Computed values

amorphous InGaZnO<sub>4</sub> with an areal OH density of 6.9 groups/nm², reaction O-Ta(NtBu)(NEt2)2* + H2O → O-Ta(NtBu)(NEt2)(OH)* + HNEt2 (co-reactant's ligand exchange; following O-H* + Ta(NtBu)(NEt2)3 → O-Ta(NtBu)(NEt2)2* + HNEt2; the grafted Ta is bonded to two O of the surface), A = 1.16 nm² per surface cell; ωB97M-V//r2SCAN+rVV10 (remark: not checked against measurements; one patch of a glass that a learned potential made; the reference surface relaxed to a lower form); adsorption energy of the reactant before it reacts (negative values mean binding) -0.92 eV; reaction energy after desorption of the gaseous product, relative to the separated reactants -0.08 eV; reaction energy at the most stable site found, from separated reactants to separated products -0.30 eV; reaction energy excluding product desorption (separated reactants to adsorbed products) -0.85 eV; energy required to desorb the gaseous product 0.78 eV
silicon (100)-(2×1) surface in which every dimer carries one OH group and one hydrogen atom (OH always on the same side of the row), reaction Si-H* + MoO2Cl2 → Si-(MoO2Cl2·H)*, A = 1.18 nm² per cell; optB88-vdW//r2SCAN+rVV10 (remark: not checked against measurements); reaction energy from the separated reactants to the adsorbed products -0.85 eV
COOH adsorbed on Mo(110) precovered with 10.7 O per nm², 1.12 nm² cell; rev-vdW-DF2 (remark: the layer has a lower arrangement that the search missed); d(O_ads–Mo_surf), shortest 2.22 Å; d(C_ads–Mo_surf), shortest 2.14 Å; maximum O–C bond distance in the adsorbate 1.34 Å; length of the O–H bond in the adsorbed state 0.99 Å
H_i defect in amorphous In-Ga-Zn oxide, cation ratio In:Ga:Zn = 1:3:6, simulation cell of 154 atoms, sample ID 6; r2SCAN + transition-state theory (remark: a learned potential made the glass; the activation energy is too high, to judge by measurements); log D (base 10, D in cm²/s) at 100 °C with E<sub>F</sub> pinned at the CBM and trapping in the -1 charge state -13.5; log D (base 10, D in cm²/s) at 200 °C with E<sub>F</sub> pinned at the CBM and trapping in the -1 charge state -10.9; log D (base 10, D in cm²/s) at 300 °C with E<sub>F</sub> pinned at the CBM and trapping in the -1 charge state -9.3; log D (base 10, D in cm²/s) at 400 °C with E<sub>F</sub> pinned at the CBM and trapping in the -1 charge state -8.2
the reaction PH3* → PH2* + H* on Al/Co-terminated CoAl(110); optB88-vdW//rev-vdW-DF2 (remark: the same calculation in rev-vdW-DF2 missed its lab check; the saddle is mainly another motion than the bond's breaking); forward activation barrier from the adsorbed reactant 0.10 eV; apparent activation barrier, referenced to the gas-phase reactant -1.52 eV
Si<sub>0.5</sub>Ge<sub>0.5</sub>(100)-(2×1) with one Cl per dimer atom, etch step (*Si)SiCl3 → *SiCl + SiCl2(g) (SiCl2 leaving; once the site has reacted with 2 Cl2), surface area of 1.22 nm² per cell; transition-state theory on rev-vdW-DF2//r2SCAN+rVV10 (remark: r2SCAN+rVV10 missed its lab check on barriers; includes the strain of a crowded layer; one random arrangement of the alloy; the products lie above the transition state); log10 of the rate constant for crossing the barrier (in s⁻¹) at 25 °C 2.2; log10 of the rate constant for crossing the barrier (in s⁻¹) at 250 °C 7.0; log10 of the rate constant for crossing the barrier (in s⁻¹) at 600 °C 9.5
ZnEt2 adsorbed on AlN(0001), with NH2 on three in four of the top Al atoms and NH3 on the rest, coverage 1.00 × 10¹⁴ cm⁻², molecular state; r2SCAN+rVV10 (remark: not checked against measurements; the slab has an unscreened polarization field); adsorption energy, defined as E(adsorbate/surface) − E(surface) − E(free adsorbate) -0.59 eV
gas-phase reaction Si(CH3)3(OCH3) + SiF(OH)(OSiH3)2 → Si(CH3)3(OSiF(OSiH3)2) + CH3OH, second reactant: a molecular model of a silanol beside a fluoride; surface modeled: silica; PW6B95-D3(BJ)//ωB97X-D3(BJ) (remark: not checked against measurements); H(TS) − H(separated reactants) at 298 K on the singlet (S = 0) surface 84.6 kJ/mol
aqueous cleavage of the Si-O bond of SiH-O at a corner of the cage Si4O6, whose other corners bear H (a cluster model of hydrogen silsesquioxane) by HF, 3 extra explicit H2O, [etchant] = 1 M, associative pathway; B3LYP-D4/C-PCM (remark: this method missed its lab check); rise in G at 25 °C evaluated between the same two points as the ωB97M-V barrier 31.0 kJ/mol
β-trisilicon tetranitride in P6<sub>3</sub>/m, vacancy–magnesium defect pair (V<sub>N</sub>–Mg<sub>Si</sub>), at the N site with 3 Si neighbors (average distance 1.73 Å), spin moment 0 μB in the -1 charge state and 1 μB in the -2 charge state; HSE06 + one-dimensional multiphonon theory (remark: such values missed their lab check badly, and real capture can be far faster); direct MPE electron capture cross section at room temperature (initial charge -1) 7.6e-19 cm²; direct MPE electron capture cross section at 150 K (initial charge -1) 9e-20 cm²; direct MPE electron capture cross section at 450 K (initial charge -1) 2.1e-18 cm²; electron capture coefficient C<sub>n</sub> at room temperature by direct multiphonon capture, initial charge state -1 1e-11 cm³/s; activation energy of the electron capture cross-section near 300 K, charge state -1 0.07 eV
InP (indium monophosphide) in F-43m, under [221] uniaxial tensile stress; RPBE (remark: the same calculation in r2SCAN missed its lab check); ideal strength in tension (first peak of the true stress vs. strain curve) 9.34 GPa
free-electron attachment to vapor-phase GaF<sub>3</sub>(C<sub>2</sub>H<sub>4</sub>) releasing one fluorine atom and leaving GaF<sub>2</sub>(C<sub>2</sub>H<sub>4</sub>)⁻ as a loosely bound adduct of its fragments; B2GP-PLYP-D3(BJ)//ωB97X-D3(BJ) (remark: not checked against measurements); reaction threshold energy from thermochemistry at 0 K 2.77 eV
bixbyite diindium trioxide, Al<sub>i</sub> migration, path: the lowest for long-range travel, charge +3; GGA-PBEsol (remark: not checked against measurements); minimum eigenvalue of ΔP<sub>ij</sub> = P<sub>ij</sub>(saddle) − ⟨P<sub>ij</sub>(ground state)⟩, averaged over orientations, P being the elastic dipole tensor (positive for expansion) -11.7 eV; intermediate principal value of the saddle-point elastic dipole tensor relative to the orientation-averaged ground state (positive = expansive) 0.1 eV; largest eigenvalue of ΔP<sub>ij</sub> = P<sub>ij</sub>(saddle) − ⟨P<sub>ij</sub>(ground state)⟩ averaged over orientations (positive for lattice expansion) 1.1 eV
amorphous GaZnO_x (Ga/Zn = 1/2), Ga atom (neighbours O at 1.83, 1.86 and 1.90 Å; nearest metal Zn at 2.94 Å; 1.75 Å from the defect) with the most spin in its sphere at an O vacancy (charge +1; the missing O was bonded to 1 Ga and 3 Zn; nearest metals Ga at 1.7 Å, Zn at 1.8 Å, Zn at 2.6 Å, Zn at 2.6 Å and Zn at 3.5 Å); LAK on r2SCAN geometries (remark: not checked against measurements; a learned potential made the glass; the isotropic part lacks core polarization; this form is never the stable one in HSE06); ⁶⁹Ga isotropic hyperfine coupling constant 1844 MHz; gallium-69 principal hyperfine value of least magnitude 1771 MHz; principal ⁶⁹Ga hyperfine coupling constant of intermediate magnitude 1772 MHz; largest-magnitude principal value of the ⁶⁹Ga hyperfine tensor 1990 MHz
O<sub>2</sub> on GaN(0001), top Ga atoms three-quarters NH<sub>2</sub>-terminated and one-quarter NH<sub>3</sub>-terminated, coverage 0.95 × 10¹⁴ cm⁻², molecular state; RPBE-D3//r2SCAN+rVV10 (remark: not checked against measurements; the slab has an unscreened polarization field); adsorption energy, defined as E(adsorbate/surface) − E(surface) − E(free adsorbate) -0.09 eV
the gas-phase ligand exchange InCl3 + AlH3 → InHCl2 + AlH2Cl; CCSD(T)//ωB97X-D3(BJ) (remark: not checked against measurements); heat of reaction ΔH at 298 K -72.6 kJ/mol
gaseous GeI3, name: triiodogermyl radical; ωB97M-V//ωB97X-D3(BJ) (remark: not checked against measurements; probably a little low, as the bonds to iodine come out too short); vertical electron affinity (VEA) 3.00 eV; vertical detachment energy (VDE) of the anion 4.08 eV
gaseous TiF2(OH)2, name: difluorodihydroxotitanium; ωB97M-V//ωB97X-D3(BJ); contribution of oxygen 2p atomic orbitals to the molecular orbital that loses an electron on vertical ionization 85 %; contribution of fluorine 2p atomic orbitals to the molecular orbital that loses an electron on vertical ionization 9 %; contribution of titanium 3d atomic orbitals to the molecular orbital that loses an electron on vertical ionization 5 %; r.m.s. radius of the orbital that loses an electron on vertical ionisation 1.2 Å
PdAl in P2<sub>1</sub>3; RPBE (remark: not checked against measurements); energy of formation of a Schottky defect per formula unit in the dilute limit 3.06 eV; formation energy of a well-separated antisite pair 2.87 eV; E<sub>f</sub>(V_Pd + Pd_i) at infinite separation 4.58 eV; E<sub>f</sub>(V_Al + Al_i) at infinite separation 4.99 eV
CH<sub>2</sub>C(CH<sub>2</sub>)NH<sub>2</sub>_ads → CH<sub>2</sub>C(CH<sub>2</sub>)NH_ads + H_ads on aluminum-terminated theta-phase CuAl<sub>2</sub>(001); harmonic transition-state theory on rev-vdW-DF2 (remark: this method missed its lab check on barriers; the surface itself rearranges); log10 of the reverse rate coefficient in s⁻¹ per surface site at 300 °C, for unit coverages of the reacting species -0.4
single Nb atom on freestanding graphene with a four-atom vacancy (one C atom and its three neighbours missing); RPBE on r2SCAN+rVV10 geometries (remark: the same calculation in r2SCAN+rVV10 missed its lab check); binding energy at the global-minimum site with respect to the free atom, positive if bound 4.93 eV; energy relative to an adatom on the pristine sheet at its deepest site -4.20 eV
bare Ge(100), with buckled dimers (p(2×2)), etch step COF2(g) → COF (on 1 Ge) + F (on 1 Ge) (COF2 breaking its C-F bond), 1.28 nm² cell; r2SCAN+rVV10 (remark: not checked against measurements); ΔE<sub>ads</sub> prior to reaction (< 0 when bound) -0.57 eV; energy of the product state with respect to the non-interacting reactants -1.95 eV
Ru(dmbd)(CO)<sub>2</sub>(g) + H<sub>2</sub>O(g) → RuH(dmbd)(OH)(CO)<sub>2</sub>(g) (oxidative addition), dmbd: 2,3-dimethylbutadiene; ωB97X-D3(BJ) (remark: a species has a lower, rearranged form); S(products) − S(reactants) at 298 K and 1 bar -157.7 J/(mol K); vibrational zero-point term in Δ<sub>r</sub>H 4.9 kJ/mol
gas-phase Ir(CO)<sub>2</sub> fragmentation yielding Ir(CO) and CO; CCSD(T)//ωB97X-D3(BJ) (remark: not checked against measurements); 0 K bond dissociation energy 1.92 eV